Computed values

| Compound | Space group | Case | Method | Remark | EA [eV] |
|---|---|---|---|---|---|
| trigonal ordered InAs$_{0.75}$Sb$_{0.25}$ | #156 | (11$\bar{2}$0)-oriented surface, 11.1 Å thick film | GGA-PBE | - | 4.23 |
| c-Si | - | (001)-oriented surface, slab thickness 4.1 Å, H-passivated | GGA-PBE | - | 3.23 |
| Cd2PI | P3m1 | (11-20) surface, 8.7 Å film | GGA-PBE | - | 3.85 |
| SrFI | P4/nmm | sheet, 1 layer | r2SCAN+D4+SOC | - | 1.88 |
| CdZnSe2 | P3m1 | (11-20) surface, 8.4 Å film | HSE06@PBE | - | 3.95 |
| β-ZrNCl | - | atomically thin sheet, 1L nanosheet | optB88-vdW | - | 5.10 |
| Sb$_3$AsN$_4$ | - | atomically thin sheet | GGA-PBE | doubtful | 3.08 |
| Si2GeN4 | P21/m | (010) surface, 4.5 Å film | PBE+D3 | - | 5.37 |